Calculated properties

According to r2SCAN+rVV10, a surface Ti atom (bonded to 5 O, and to F of the adsorbate; 0.9 Å below the adsorbate-free surface's top heavy atom) beside intact adsorbed octafluorocyclobutane on bare anatase TiO2(101) (coverage 0.86 per nm²) has a shortest Ti–O bond length of 1.78 Å, a largest bond length d(Ti–O) of 2.02 Å and a titanium–fluorine bond distance to the adsorbate of 2.44 Å.